At the HSE06 on r²SCAN geometries level, an O atom (neighbours Ga at 1.81 Å (which has 4 O), In at 2.13 Å (5 O), In at 2.13 Å (6 O); 2.44 Å from the defect) at interstitial H (charge 0; as H on metal; nearest metals Ga at 2.2 Å, In at 2.8 Å, Ga at 2.8 Å, Ga at 3.0 Å and Ga at 3.1 Å) in amorphous indium-gallium oxide (1:5 In:Ga) (remark: a learned potential made the glass; the structure isn't a minimum in HSE06; this form is never the stable one in HSE06) shows a net s spin on the atom (in its PAW sphere) of 0.004 electrons and a net p spin on the atom (in its PAW sphere) of 0.069 electrons. At the rev-vdW-DF2 level, the reaction Si3H8* → SiH3SiHSiH3* + H* on Ru/Si-terminated CsCl-type RuSi(110) precovered with 1.2 dmbd per nm² (1.7 nm² cell, dmbd: 2,3-dimethylbutadiene) (remark: the surface itself rearranges) shows a Si-H distance in the transition state (breaking bond) of 2.28 Å, a magnitude of the transition state's imaginary frequency (rigid slab) of 124 cm-1, a net Bader charge on the adsorbate in the transition state of 0.10 e and a zero-point correction to the forward barrier of -0.05 eV. According to PBEsol on HSE06 geometries, interstitial carbon in w-AlN (charge +3, spin 1/2, about C3v symmetry, nucleus: Al with 4 N at 1.86 to 2.01 Å, 2.45 Å from the atom with the most spin, mean of 3 alike) (remark: this charge is never the stable one; a lower, rearranged state exists) has a quadrupole coupling eQVzz/h of ²⁷Al of 13.6 MHz and a net spin on the atom (in its Voronoi cell) of 0.021 electrons. According to transition-state theory on rev-vdW-DF2//r²SCAN+rVV10, the reaction O-H* + Ru(EtCp)2 → O-Ru(EtCp)* + EtCpH (Ru(EtCp)2 = bis(ethylcyclopentadienyl)ruthenium) at a full inhibitor layer of acetic acid (bound by AcOH + OH* → C2H3O2* + H2O; 5.4 per nm²) on OH-terminated amorphous Al2O3 (7.2 OH nm⁻²) (10 Pa gas pressure, 1.11 nm² cell) (remark: not checked against measurements; crowded by its periodic images; from a constrained structure, not a true saddle; one patch of a glass that a learned potential made; the reference layer relaxed to a lower form; the slab has a lower form; with estimated vibrations) has a log10 of the rate constant of the reaction from the adsorbed state in s⁻¹ (250 °C) of -47.4. At the ωB97M-V//ωB97X-D3(BJ) level, the gas-phase dissociative ionization e⁻ + Si(iPr)Cl2 → SiCl2⁺ + iPr + 2 e⁻ (remark: not checked against measurements) shows a thermochemical threshold energy at 0 K of 11.24 eV. According to ωB97M(2)//PBE0-D3(BJ), the gas-phase reaction Si(OtBu)4 + NH3 → Si(NH2)(OtBu)3 + tBuOH (remark: not checked against measurements; the barrier from the reactants' complex may be much higher) has an activation enthalpy at 298 K (one step, from separated reactants) of 167.2 kJ/mol. According to harmonic transition-state theory on optB88-vdW//rev-vdW-DF2, the reaction Al(Cp)* → Al* + (Cp)* on Al-terminated γ-TiAl(110) (remark: the same calculation in rev-vdW-DF2 missed its lab check on barriers) has a log10 of the forward rate constant in s⁻¹ (200 °C) of 2.7, a log10 of the forward rate constant in s⁻¹ (300 °C) of 4.4, a log10 of the forward rate constant in s⁻¹ (400 °C) of 5.7, a log10 of the backward rate constant in s⁻¹ (300 °C, per site at unit coverages) of 11.0 and a log10 of the reaction probability per collision from the gas (300 °C) of 0.0. At the transition-state theory on rev-vdW-DF2//r²SCAN+rVV10 level, Hf(NO3)4 adsorbed on a full inhibitor layer of acetylacetone (enol) (bound by Hacac → C5H7O2* + ½ H2; 2.7 per nm²) on clean (110) surface of tungsten (10 Pa gas pressure, 1.48 nm² cell) (remark: not checked against measurements; with estimated vibrations) shows a log10 of the equilibrium fractional coverage by the intact molecule, ignoring reactions (250 °C) of -7.7. According to harmonic transition-state theory on rev-vdW-DF2, the reaction Ru(chd)* → Ru* + chd* on Al-terminated RuAl(100) precovered with 9.3 Al per nm² (1.07 nm² cell, chd: 1,3-cyclohexadiene) (remark: this method missed its lab check on clean surfaces' barriers; only an estimate, as no saddle converged) has a log10 of the forward rate constant in s⁻¹ (200 °C) of -7.4, a log10 of the forward rate constant in s⁻¹ (300 °C) of -3.7, a log10 of the forward rate constant in s⁻¹ (400 °C) of -1.1 and a log10 of the backward rate constant in s⁻¹ (300 °C, per site at unit coverages) of 3.1. According to ωB97M-V/SMD//B3LYP-D4, the aqueous oxidation of the Si-Si bond of SiH(GeH3)2-SiH3 (a cluster model of SiGe) by HO2⁻ (3 further explicit waters, etchant at 1 mol/L, multistep oxidation) (remark: this method missed its lab check) has a Gibbs energy barrier at 25 °C (largest rise from the reactants or any minimum reached first) of 55.6 kJ/mol, a log10 of the Eyring rate per bond in s⁻¹ (25 °C, 1 mol/L of etchant) of 3.0 and a log10 of the second-order Eyring rate constant per bond in L mol⁻¹ s⁻¹ (25 °C, dilute limit) of 3.0. At the r²SCAN+rVV10 level, initially bare Cu(110), after adsorbing 1.4 F per nm² (0.72 nm² cell) shows a mean Bader charge (added F bonded to 2 Cu) of -0.72 e and a mean F-Cu bond length (added F bonded to 2 Cu) of 1.929 Å. At the r2SCAN level, the 12 non-hydroxyl O atoms (those within 4 Å of the defect) at interstitial H (charge -1; as a hydroxyl; nearest metals Zn at 2.2 Å, Zn at 2.3 Å, In at 2.5 Å, In at 2.6 Å and In at 2.7 Å) in amorphous InGaZnO4 generated with a cooling rate of 270 K/ps (remark: not checked against measurements; a learned potential made the glass; metals trap two of the electrons, and in HSE06 such forms are almost never as stable as charge +1; includes a lasting rearrangement of the glass; without the cell's charged background, about 0.2 eV higher per unit of positive charge) shows a mean initial-state O 1s binding-energy shift (relative to the same atoms without the defect) of -0.17 eV. According to r²SCAN with semicore states, a Zn atom (bonded to 4 O at 1.95 to 2.08 Å) in amorphous indium-zinc oxide (1:3 In:Zn) (no defects, quench #2) (remark: such values missed their lab check; a learned potential made the glass) has a quadrupole coupling C_Q of ⁶⁷Zn of 15.7 MHz. According to HSE06 + Boltzmann transport with a constant mean free path, trigonal Cu2LiP2Y (space group P-3m1) (relaxed using the r2SCAN functional) (remark: the same calculation in r2SCAN missed its lab check; its Fermi surface is small, so slight doping could change this greatly) has an apparent carrier density from the size of the mean Hall coefficient at 295 K of 0.155 ×10²² cm⁻³ and a Hall mobility at 295 K per nm of mean free path of 2.61 cm²/(V s). According to r2SCAN, the polar Pca2₁ phase of HfO2 with 6.25 cat.% La and 6.25 cat.% Nb (zero external stress, one Hf28La2Nb2O64 SQS supercell, one domain, index 1 for the long axis and 3 for the polar axis, pointing along P relative to fluorite) (remark: not checked against measurements) has an elastic constant C11 of 332 GPa, an elastic constant C22 of 392 GPa, an elastic constant C33 of 380 GPa, an elastic constant C23 of 130 GPa, an elastic constant C13 of 99 GPa and an elastic constant C12 of 131 GPa. At the r²SCAN+rVV10 level, one Na atom on free-standing monolayer GaSe with one Se vacancy in the upper face (where it lands from above) (remark: this method missed its lab check) shows a height above the sheet's mid-plane of 3.78 Å. At the HSE06 at r²SCAN's lattice level, Ga on Si's site next to interstitial C in diamond cubic Si (space group Fd-3m) (charge 0, C2v symmetry, local vibrational mode: the highest of 2) shows a harmonic wavenumber (64-site cell, one k-point) of 967 cm-1. At the r²SCAN-D4//ωB97X-D3(BJ) level, the gas-phase dissociative ionization e⁻ + Ge(OMe)4 → Ge(OMe)3⁺ + OCH3 + 2 e⁻ (remark: not checked against measurements) shows a thermochemical threshold energy at 0 K of 10.71 eV. At the HSE06 level, nitrogen substituting for oxygen in amorphous indium gallium zinc oxide (In:Ga:Zn = 1:2:1) (mean over 3 sites with 1 In + 1 Ga + 2 Zn around the defect's anion, Fermi level at the conduction band minimum, against ½N2 and ½O2) (remark: a learned potential made the glass; not checked against measurements, and a related check on crystals missed) shows a formation energy (charge -1) of 3.52 eV. According to r2SCAN, the (111) coherent twin boundary with an anion twin plane in cubic CNb (space group Fm-3m) (remark: not checked against measurements) has a fault energy of 648 mJ/m². According to scalar-relativistic LDA, the Mg–Br pair (neutral atoms, isolated) (zero of energy at infinitely separated atoms, lowest electronic state obtained) (remark: not checked against measurements) has an interaction energy (2 Å apart) of -2.358 eV and an interaction energy (2.2 Å apart) of -3.115 eV. According to r²SCAN on r²SCAN+rVV10 geometries, one H2 molecule in P-doped amorphous SiO2 (PSG) with eight Si atoms for every P atom (simulation cell Si32P4O74) (bottleneck geometry for a single cell: centre to nearest atom of the empty glass 2.15 Å, ring composition 6 Si and 6 O, shortest guest–glass separation H···O 2.25 Å) (remark: not checked against measurements; the glass is a bond-switching model) has a barrier to permeation (highest point of the easiest path through the glass, relative to the free gas) of 0.52 eV and a barrier to diffusion (highest point of the easiest path through the glass, relative to the lowest site) of 0.57 eV. At the PBEsol on HSE06 geometries level, fluorine replacing oxygen adjacent to nitrogen replacing oxygen in zincite (OZn) (charge +1, spin 1/2, about Cs symmetry, nucleus: O with 4 Zn at 1.97 to 1.99 Å, 3.16 Å from the atom with the most spin, mean of 2 alike) shows an isotropic ¹⁷O hyperfine coupling a of -8.34 MHz, an axial ¹⁷O hyperfine coupling b (A∥ = a + 2b) of -9.46 MHz, a quadrupole coupling eQVzz/h of ¹⁷O of -0.88 MHz and a net spin on the atom (in its Voronoi cell) of 0.057 electrons. According to r²SCAN on r²SCAN+rVV10 geometries, a surface Co atom (bonded to 7 Si, and to Cl and Ti of the adsorbate; 0.4 Å below the adsorbate-free surface's top heavy atom) beside reacted TiCl4 (split into Cl3Ti (on Co and Si) and Cl (on Co and Si)) on uncovered (111) face of CoSi2 with a terminal silicon–cobalt–silicon trilayer (adsorbed at an areal density of 0.91/nm²) (remark: other products may be lower) has a Bader charge of Co (ground state) of -0.75 e and a Bader charge of Co (with the core hole, counting its charge) of -0.51 e. According to r2SCAN, the (11-20) PSF in hexagonal SZn (space group P63mc) (translation 1/2[1-101], fault repeat distance of 31 Å) (remark: not checked against measurements; a shift away from the gap comes only from the repetition) has a calculated band gap narrowing of 0.052 eV, a valence band edge relative to the perfect crystal's of 0.056 eV and a conduction band edge relative to the perfect crystal's of 0.003 eV. At the ωB97M-V//ωB97X-D3(BJ) level, the GeH⁻ + F dissociation channel of electron attachment to an isolated GeHF molecule (remark: not checked against measurements) shows a thermochemical threshold energy at 0 K of 4.22 eV. At the PBE0-D3(BJ)//ωB97X-D3(BJ) level, the gas-phase reaction Ru(cyclo[CHCHCHCHN])(EtCp) + Si(OH)(NH2)3 → Ru(cyclo[CHCHCHCHN])(OSi(NH2)3) + EtCpH (second reactant: a molecular model of a silanol on nitride; surface modeled: silicon nitride; EtCpH: 1-ethylcyclopentadiene) (remark: not checked against measurements; the new group bends back onto the metal, which a surface may not allow) shows a reaction enthalpy at 298 K of 201.2 kJ/mol. At the r²SCAN+rVV10//rev-vdW-DF2 level, the (111) orthorhombic NiSi surface (space group Pnma) (outer planes as cut: Si/Si/Ni/Si at depths of 0.0/0.1/0.2/0.4 Å, axes: 5.2 × 3.4 × 5.6 Å) (remark: not checked against measurements) shows a surface energy (at mid-range chemical potentials) of 2.33 J/m². At the harmonic transition-state theory on RPBE//rev-vdW-DF2 level, the reaction CH3C(C)CH2* → CH2CC* + CH3* on Mo/N-terminated β-Mo2N(001) (remark: the program warned about an electronic state) shows a log10 of the backward rate constant in s⁻¹ (300 °C, per site at unit coverages) of 3.9. At the optB88-vdW//r²SCAN+rVV10 level, the reaction N-H* + Mo(NMe2)4 → N-Mo(NMe2)3* + HNMe2 (Mo(NMe2)4 = tetrakis(dimethylamido)molybdenum) at a full inhibitor layer of acetic acid (bound by AcOH + NH2* → C2H3O2* + NH3; 4.3 per nm²) on amorphous Si3N4 with surface densities of 4.3 NH2 and 4.3 NH per nm² (supercell area of 1.16 nm²) (remark: not checked against measurements; its edge-sharing tetrahedra may be unusually reactive; its electronic state is in doubt; one patch of a glass that a learned potential made; the slab has a lower form) shows a reaction energy (from the separated reactants to the adsorbed products) of 0.51 eV and a reaction energy (from the separated reactants to the separated products) of 0.38 eV. According to harmonic transition-state theory on rev-vdW-DF2, the reaction cyclo[C(CH3)(SiH3)CHCHCHCH]* → (MeCp)* + SiH3* on Sc/Si-terminated ScSi(010) (axes c < a < b) (remark: this method missed its lab check on barriers; the program warned about an electronic state; it probably has a faster way to split) has a log10 of the forward rate constant in s⁻¹ (200 °C) of 8.9, a log10 of the forward rate constant in s⁻¹ (300 °C) of 9.7, a log10 of the forward rate constant in s⁻¹ (400 °C) of 10.3, a log10 of the backward rate constant in s⁻¹ (300 °C, per site at unit coverages) of -1.5 and a log10 of the reaction probability per collision from the gas (300 °C) of 0.0. According to HSE06, Sc-doped wurtzite AlN with Sc on 16.7% of cation sites (fully relaxed, single Al40Sc8N48 SQS) has a lattice constant a of 3.182 Å and a lattice constant c of 4.993 Å.